Calculated properties

At the r2SCAN+D4 level, orthorhombic HfPo₄Te [Cmcm, orthorhombic] shows a net moment of 0.00 μB per atom.
According to DFT-r2SCAN, monoclinic Cu₂MgGeO₄ [C2/m, monoclinic] has a net moment of 0.00 μB per atom.
According to DFT-r2SCAN, hexagonal Sr₅(PO₄)₃Cl [P6₃/m, hexagonal] has a net moment of 0.00 μB per atom.
At the DFT-r2SCAN level, hexagonal Si₁₂B₁₃O₂₄N₁₃ [P6̄, hexagonal] shows a net moment of 0.00 μB per atom.
At the DFT-r2SCAN level, triclinic HfNbO₃N [P1̄, triclinic] shows a net moment of 0.00 μB per atom.
At the DFT-r2SCAN level, LuYO3 [P63/mmc] shows a net moment of 0.00 μB per atom.
According to DFT-r2SCAN, tetragonal V₃Ni₁₀Cu₅Pb₂ [P4̄m2, tetragonal] has a net moment of 0.00 μB per atom.
According to DFT-PBEsol, Fe3Co3B2Sb [P42/mcm] has a net moment of 0.96 μB per atom.
At the HSE06+D3 level, tetragonal RbGaAl₂As₂Te₂ [I4̄m2, tetragonal] shows a net moment of 0.00 μB per atom.
At the BEEF-vdW level, orthorhombic ErZrNi [Pnma, orthorhombic] (remark: 4f moments left out) shows a net moment of 0.00 μB per atom.
At the r2SCAN+rVV10 level, trigonal Li₂SrO₂ [P3̄m1, trigonal] shows a net moment of 0.00 μB per atom.
According to r2SCAN+rVV10, In2(CN2)3 [P63/mcm] has a net moment of 0.00 μB per atom.
At the DFT-r2SCAN level, Li2VSiO5 [P4/nmm] shows a net moment of 0.00 μB per atom.
At the DFT-r2SCAN level, tetragonal CuGaHfS₄ [P4₁22, tetragonal] shows a net moment of 0.00 μB per atom.
According to DFT-r2SCAN, Sr2ZnO3 [C2/c] has a net moment of 0.00 μB per atom.
At the DFT-r2SCAN level, orthorhombic Cd₂O(CO₃) [Pnma, orthorhombic] shows a net moment of 0.00 μB per atom.
At the r2SCAN+rVV10 level, triclinic LiTeOF₅ [P1, triclinic] shows a net moment of 0.00 μB per atom.
At the DFT-r2SCAN level, body-centered tetragonal ZnO shows a net moment of 0.00 μB per atom. Experiment gives ZnO (P63mc) a saturation moment per atom of 0.0045 μB (298 K, defect-induced magnetism, 480 nm thick film, maximum versus thickness; bulk is diamagnetic, SQUID magnetometry).
At the r2SCAN+rVV10 level, orthorhombic BaCd₄Al₁₂S₂₁ [Fmm2, orthorhombic] shows a net moment of 0.00 μB per atom.
According to optB86b-vdW, orthorhombic Sn₂SeS [Pmc2₁, orthorhombic] has a net moment of 0.00 μB per atom.
At the DFT-r2SCAN level, rhombohedral Al₃VO₆ [R3, rhombohedral] shows a net moment of 0.00 μB per atom.
At the DFT-r2SCAN level, orthorhombic TaPtSi [Pnma, orthorhombic] shows a net moment of 0.00 μB per atom.
At the DFT-r2SCAN level, tetragonal Sr₂CuScO₃Se [P4/nmm, tetragonal] shows a net moment of 0.00 μB per atom.
According to DFT-r2SCAN, orthorhombic Pd₂Cu₈AgAu₁₃ [Cmmm, orthorhombic] has a net moment of 0.00 μB per atom.